Calculated properties

r2SCAN on HSE06 geometries predicts that a magnesium–magnesium defect pair (Mg(In)–Mg(In)) in c-In2O3 (charge -1, spin 1/2, on the In site with 6 O at a mean 2.18 Å and the In site with 6 O at a mean 2.19 Å, about C1 symmetry, nucleus: In with 6 O at 2.12 to 2.27 Å, 2.27 Å from the atom with the most spin) (remark: this charge is never the stable one) has a ¹¹⁵In nuclear quadrupole coupling constant of 154 MHz and an atomic spin population (Voronoi partitioning) of -0.006 electrons.
DD-PBE0 on HSE06 geometries predicts that a lithium–fluorine defect pair (Li(Zn)–F(i)) in InGaZnO4 in P2/m, No. 10 (Ga and Zn ordered in rows, charge +1, spin 3/2, about C1 symmetry, nucleus: In with 6 O at 2.15 to 2.25 Å, 5.08 Å from the atom with the most spin) has a ¹¹⁵In nuclear quadrupole coupling constant of 198 MHz and an atomic spin population (Voronoi partitioning) of -0.001 electrons.
HSE06 gives a fluorine–indium defect pair (F(O)–In(Hf)) in baddeleyite-type HfO2 (charge -1, spin 1/2, on the O site with 3 Hf at a mean 2.08 Å, about C1 symmetry, nucleus: In with 6 O at 2.16 to 2.41 Å and 1 F at 2.28 Å, part of the defect and with the most spin) (remark: this charge is never the stable one; the sign means little, as η is near 1) a ¹¹⁵In nuclear quadrupole coupling constant of -103 MHz and an asymmetry parameter η of 1.